HSE12s run on Cl₂Mg, 2D slab, strained +0.5% along both in-plane axes finished: ionization potential (IP) = 9.4 eV
DFT-r2SCAN run on ClOV, 2D slab finished: ionization potential (IP) = 5.8 eV
r²SCAN-L run on SeSn₂Te, 2D slab, strained -2.4% along both in-plane axes finished: ionization potential (IP) = 3.8 eV
DFT-PBEsol run on AgBiSb₂Se₆, 2D slab (remark: doubtful) finished: ionization potential (IP) = 5.3 eV
PBEsol+D3 run on Ga₂Te₃, 2D slab finished: ionization potential (IP) = 4.7 eV
DFT-PBEsol run on SnZnSe2, sheet (remark: doubtful) finished: ionization potential (IP) = 5.2 eV
vdW-DF2 run on BiSbSeTe₂, 2D slab (remark: doubtful) finished: ionization potential (IP) = 6.2 eV
DFT (LDA) run on SnSiS2Se2, sheet finished: ionization potential (IP) = 6.1 eV
r²SCAN+rVV10 run on Se₃Te₅Ti₄, 2D slab, with the lattice vectors of Zr₄Se₃Te₅ (remark: doubtful) finished: ionization potential (IP) = 5.1 eV
DFT-PBEsol run on S₂Zr, 2D slab finished: ionization potential (IP) = 6.4 eV
DFT-PBEsol run on SnS2, sheet, +2.4% biaxial strain in its plane finished: ionization potential (IP) = 6.9 eV
HSE06@PBE run on InSbSiTe₄, 2D slab, with the lattice vectors of InSbGeTe₄ (remark: doubtful) finished: ionization potential (IP) = 4.7 eV
DFT (LDA) run on BiSbTe3, sheet finished: ionization potential (IP) = 5.3 eV
HLE17 run on Cl₃In, 2D slab finished: ionization potential (IP) = 10.1 eV
DFT-HSE06 run on K2O, sheet finished: ionization potential (IP) = 2.4 eV
DFT (LDA) run on B2NSb, sheet, +1.5% biaxial strain in its plane finished: ionization potential (IP) = 4.8 eV